Computed values

When the etch step (*Ge)(*GeCl)(*Si)SiCl + HCl(g) → (*Ge)(*GeCl)SiCl2 + *SiH (HCl breaking the Si-Si back bond) on Si0.5Ge0.5(100)-2×1 capped with one Cl per dimer atom (1.22 nm² surface cell) is calculated with transition-state theory on HSE06-D3(BJ)//r2SCAN+rVV10 (remark: r2SCAN+rVV10 missed its lab check on barriers; one random arrangement of the alloy), the log10 of the pseudo-first-order rate constant in s⁻¹ per free site, from the gas at 1 Torr and 25 °C is -22.7, the log10 of the pseudo-first-order rate constant in s⁻¹ per free site, from the gas at 1 Torr and 250 °C is -11.7, the log10 of the pseudo-first-order rate constant in s⁻¹ per free site, from the gas at 1 Torr and 600 °C is -5.7, the base-10 logarithm of the forward rate constant in s⁻¹ at 25 °C, with the adsorbed state as the initial state is -16.3 and the base-10 logarithm of the forward rate constant in s⁻¹ at 250 °C, with the adsorbed state as the initial state is -4.5.
We ran transition-state theory on RPBE//r2SCAN+rVV10 on the reaction SiHCl3(g) → SiHCl2* + Cl* (dissociative adsorption; SiHCl2 goes to the C atom and Cl to the Si atom) at an atom of a step's edge and a top atom bonded to it (bare Si and bare C) on otherwise H-covered 4H-SiC(000-1) with bilayer steps (2.62 nm² cell) (remark: r2SCAN+rVV10 missed its lab check on barriers) and found that its lg(r/s⁻¹) per free surface site, gas → TS, 1 Torr, 1100 °C is -0.3, its lg(r/s⁻¹) per free surface site, gas → TS, 1 Torr, 1350 °C is 0.1 and its lg(r/s⁻¹) per free surface site, gas → TS, 1 Torr, 1600 °C is 0.3.
We ran transition-state theory on RPBE//r2SCAN+rVV10 on the etch step (*O)Si(CH3)3 + HCl(g) → *OH + SiCl(CH3)3(g) (HCl breaking the last Si-O back bond) on (101) surface of α-cristobalite SiO2 bearing 2.4 trimethylsiloxy and 2.4 OH groups per nm² (1.63 nm² surface cell) (remark: r2SCAN+rVV10 missed its lab check on barriers) and found that its log10 of the pseudo-first-order rate constant in s⁻¹ per free site, from the gas at 1 Torr and 25 °C is -30.8, its log10 of the pseudo-first-order rate constant in s⁻¹ per free site, from the gas at 1 Torr and 250 °C is -16.7 and its log10 of the pseudo-first-order rate constant in s⁻¹ per free site, from the gas at 1 Torr and 600 °C is -9.1.
When the reaction GeH3(g) + H* → GeH4(g) (abstraction by a radical) at a surface Si atom on (001)-oriented silicon with a chemisorbed hydrogen adlayer (2×1 reconstruction) (2.36 nm² supercell) is calculated with transition-state theory on rev-vdW-DF2//r2SCAN+rVV10 (remark: r2SCAN+rVV10 missed its lab check on barriers; a barrierless path may exist), the log_10 r for barrier crossing from the gas phase (r in s⁻¹ per unoccupied site, p = 1 Torr, T = 800 °C) is 4.6 and the log_10 r for barrier crossing from the gas phase (r in s⁻¹ per unoccupied site, p = 1 Torr, T = 1000 °C) is 4.5.